Calculated properties

Formula, Case, Functional, μ(R = 0.25 Å) [D], μ(R = 0.3 Å) [D], μ(R = 0.35 Å) [D], μ(R = 0.4 Å) [D], μ(R = 0.45 Å) [D], μ(R = 0.5 Å) [D]
an isolated pair of neutral Al and Xe atoms, "lowest electronic state found, positive if the Xe end is positive", scalar-relativistic r2SCAN, 1.67, 2.59, 1.18, -2.37, -2.63, -0.43